Computed values

Calculations on monoclinic ordered Ge0.75Si0.25O2 in C2 (+1% biaxial strain in the (001) plane) with PET-MAD-S 1.6 (machine-learned potential) yield an energy relative to the unstrained cell of 0.434 meV/atom and a mean in-plane stress, positive in tension of 0.484 GPa.
Calculations on CdZn3O4 in R3m (+0.75% biaxial strain in the (0001) plane) with MACE-MPA-0+D3(BJ) (machine-learned potential) yield an energy relative to the unstrained cell of 0.868 meV/atom and a mean in-plane stress, positive in tension of 1.399 GPa.
Calculations on hexagonal ordered MnSe0.5Te0.5 in P-6m2 (+1.6% biaxial strain in the (0001) plane, other dimensions held) with PET-OMat-S (machine-learned potential) yield an energy relative to the unstrained cell of 2.530 meV/atom and a mean in-plane stress, positive in tension of 1.095 GPa.
Calculations on trigonal SnSSe in P-3m1 (+1.5% biaxial strain in the (0001) plane, other dimensions held) with PET-MAD-S 1.6+D3(BJ) (machine-learned potential) yield an energy relative to the unstrained cell of 5.257 meV/atom and a mean in-plane stress, positive in tension of 2.223 GPa.
With PET-MAD-S 1.6 (machine-learned potential), we obtain for rhombohedral ordered Cd0.5Zn0.5O in R3m (+3% biaxial strain in the (10-10) plane, other dimensions held) an energy relative to the unstrained cell of 20.98 meV/atom and a mean in-plane stress, positive in tension of 7.543 GPa.
Calculations on δ′-LiAl3 in Pm-3m (+1.5% uniaxial strain along [111], other dimensions held) with CHGNet 0.3.0 (machine-learned potential) yield an energy relative to the unstrained cell of 0.972 meV/atom and a uniaxial stress, positive in tension of 1.343 GPa.
With DFT (PBEsol), we obtain for InAl3N4 in Cm (+1% uniaxial strain along [001], other dimensions held) an energy relative to the unstrained cell of 1.055 meV/atom and a uniaxial stress, positive in tension of 3.091 GPa.
With MACE-MPA-0+D3(BJ) (machine-learned potential), we obtain for α-BeCl2 in Ibam (-2% biaxial strain in the (100) plane) an energy relative to the unstrained cell of 2.829 meV/atom and a mean in-plane stress, positive in tension of -1.045 GPa.
Calculations on hexagonal MoSSe in P-6m2 (+2% biaxial strain in the (0001) plane) with GFN1-xTB (tight binding) (remark: doubtful: it relaxed to a cell whose proportions differ from the given one's by over 8%) yield an energy relative to the unstrained cell of 7.818 meV/atom and a mean in-plane stress, positive in tension of 3.193 GPa.
With PBE+D3(BJ), we obtain for trigonal Hf2ZrSe6 in P-3m1 (+1.2% biaxial strain in the (0001) plane) an energy relative to the unstrained cell of 2.756 meV/atom and a mean in-plane stress, positive in tension of 1.563 GPa.
Calculations on Ga3P2As in P3m1 (+3.6% shear strain between [1-100] and [0001]) with PET-OMat-S (machine-learned potential) yield an energy relative to the unstrained cell of 3.610 meV/atom and a shear stress of 1.484 GPa.
With PET-OMAD-S (machine-learned potential), we obtain for tetragonal Na4SnS4 in P-421c (+2% uniaxial strain along [110]) an energy relative to the unstrained cell of 0.927 meV/atom and a uniaxial stress, positive in tension of 0.616 GPa.
With PET-OMAD-S (machine-learned potential), we obtain for tetragonal ordered Mg0.5Zn0.5O in P-4m2 (+1.8% shear strain between [100] and [001]) an energy relative to the unstrained cell of 0.787 meV/atom and a shear stress of 1.176 GPa.
Calculations on rhombohedral Y2CdP2Br2 in R3m (-1.5% biaxial strain in the (0001) plane) with PET-MAD-S 1.6 (machine-learned potential) yield an energy relative to the unstrained cell of 3.928 meV/atom and a mean in-plane stress, positive in tension of -1.450 GPa.
With PET-MAD-S 1.6+D3(BJ) (machine-learned potential), we obtain for tetragonal Cs2SnPbCl6 in P4/mmm (+1% biaxial strain in the (001) plane) an energy relative to the unstrained cell of 1.294 meV/atom and a mean in-plane stress, positive in tension of 0.575 GPa.
With DFT (PBE), we obtain for β-FeB in Pnma (-2.4% biaxial strain in the (100) plane) (remark: doubtful) an energy relative to the unstrained cell of 13.04 meV/atom.
Calculations on trigonal VMoN2 in P-3m1 (+3% uniaxial strain along [0001]) with SevenNet-l3i5 (machine-learned potential) yield an energy relative to the unstrained cell of 18.45 meV/atom and a uniaxial stress, positive in tension of 20.40 GPa.
With DFT-LDA, we obtain for MgBeO2 in P3m1 (+1% uniaxial strain along [1-100]) an energy relative to the unstrained cell of 0.436 meV/atom and a uniaxial stress, positive in tension of 1.502 GPa.
Calculations on CoCuSi2 in Pmc21 (+0.75% biaxial strain in the (001) plane) with DFT (PBEsol) (remark: doubtful) yield an energy relative to the unstrained cell of 1.129 meV/atom.
Calculations on tetragonal ordered W0.5Mo0.5O3 in P4/nmm (+0.5% biaxial strain in the (110) plane) with DFT (PBEsol) yield an energy relative to the unstrained cell of 0.763 meV/atom and a mean in-plane stress, positive in tension of 1.851 GPa.
Calculations on monoclinic Li2CoRhO4 in C2/m (-1% biaxial strain in the (100) plane) with SCAN (remark: doubtful: it includes the strain energy of another functional's geometry) yield an energy relative to the unstrained cell of -3.197 meV/atom.
With GFN1-xTB (tight binding), we obtain for orthorhombic Al5PAs3Sb in Imm2 (+2.4% biaxial strain in the (001) plane) an energy relative to the unstrained cell of 5.774 meV/atom and a mean in-plane stress, positive in tension of 1.661 GPa.
Calculations on monoclinic CuAlCl4 in P2/m (+1.2% uniaxial strain along [100]) with PET-OMat-S+D3(BJ) (machine-learned potential) yield an energy relative to the unstrained cell of 0.240 meV/atom and a uniaxial stress, positive in tension of 0.291 GPa.
With DFT (PBE), we obtain for alpha-quartz SiO2 in P3121 (-2% biaxial strain in the (0001) plane) an energy relative to the unstrained cell of 3.369 meV/atom and a mean in-plane stress, positive in tension of -1.685 GPa.
With Stillinger-Weber (force field), we obtain for a sheet of MoW3S2Se6 (+1% biaxial strain in its plane) an energy relative to the unstrained cell of 2.784 meV/atom and a mean in-plane stress, positive in tension of 1.423 N/m.
Calculations on orthorhombic Na2ZnSi2O6 in Fdd2 (+1.5% uniaxial strain along [010]) with PET-OMat-S+D3(BJ) (machine-learned potential) yield an energy relative to the unstrained cell of 0.653 meV/atom and a uniaxial stress, positive in tension of 1.086 GPa.
Calculations on tetragonal MgZrOs2C4 in P4mm (+2% biaxial strain in the (110) plane, other dimensions held) with CHGNet 0.3.0 (machine-learned potential) yield an energy relative to the unstrained cell of 14.01 meV/atom and a mean in-plane stress, positive in tension of 8.704 GPa.
Calculations on rhombohedral Ti7NbC4 in R3m (+2.4% biaxial strain in the (10-10) plane) with GFN1-xTB (tight binding) yield an energy relative to the unstrained cell of 14.51 meV/atom and a mean in-plane stress, positive in tension of 7.338 GPa.
With MACE-MPA-0 (machine-learned potential), we obtain for trigonal PbGe2Se3 in P-3m1 (+0.8% biaxial strain in the (0001) plane) an energy relative to the unstrained cell of 0.634 meV/atom and a mean in-plane stress, positive in tension of 0.505 GPa.
With DFT-LDA, we obtain for tetragonal ordered Sn0.5Ge0.5O in P4/nmm (-1.5% biaxial strain in the (001) plane) an energy relative to the unstrained cell of 5.150 meV/atom and a mean in-plane stress, positive in tension of -3.796 GPa.
Calculations on monoclinic ordered In0.5Ga0.5As in Cm (+1.6% uniaxial strain along [010]) with DFT (PBEsol) yield an energy relative to the unstrained cell of 1.481 meV/atom and a uniaxial stress, positive in tension of 1.196 GPa.
Calculations on monoclinic Hg4Zn4S5Se3 in Cm (+3% uniaxial strain along [100]) with Stillinger-Weber (force field) yield an energy relative to the unstrained cell of 4.635 meV/atom and a uniaxial stress, positive in tension of 2.155 GPa.